First-principles data

| formula | case | method | remark | k_r,H/k_r,D at 125 °C | k_r,H/k_r,D at 400 °C |
|---|---|---|---|---|---|
| Si dangling bond back-bonded to three O atoms near the interface of SiO2 on the polar (0001) and (000-1) faces of 4H-SiC | 4.6 Å into the amorphous SiO2 from interface 1, the Si face, (0001), of 4H-SiC against SiO2, total charge 0, reaction: Si• + HF → Si-F + H | r2SCAN + harmonic transition-state theory | one path at one site in one model; the released atom ends up bonded, not free; an end point may not be fully relaxed; more than one step, with one saddle converged; only H's modes are counted; no tunnelling; not checked against measurements | 2.6 | 1.8 |